Simulation summary

At the r2SCAN level, Cd1 Mg1 O3 Zn1 [P21] shows a volume of 13.1 Å³/atom.